Calculated properties

With PET-OMat-S (machine-learned potential), we obtain for ordered Zr0.2Ti0.8N in R-3m (ε_[0001] = +1%, uniaxial) a volume of 10 Å^3/atom.

With PW91, we obtain for LiBi in P4/mmm a volume of 24 Å^3/atom.

With DFT (LDA), we obtain for ordered In0.5Ga0.25Al0.25As in R3m (ε_[0001] = -0.75%, uniaxial) a volume of 25 Å^3/atom.

With MACE-MPA-0 (machine-learned potential), we obtain for rock-salt tin arsenide in Fm-3m a volume of 24 Å^3/atom.